- CuPt4 (I4/m, tetragonal), +1.6% isotropic strain within the (001) plane: HSE06 calculated VBM–CBM gap 0.00 eV
- TaNbCu3Ag3 (P4mm, tetragonal): HSE06 density of states within about 0.2 eV of the Fermi energy 0.299 states/eV per atom